Simulation summary

Task: estimate the DEVSIM, from AMSET on r2SCAN's bands result for YAl₂N₃ (Cmc2₁) (carriers: electrons, level: amset, length: 16, thickness: 5, oxide: 1, gates: 2, supply: 0.7, off: -8).
Answer: n-channel ION 728 μA/μm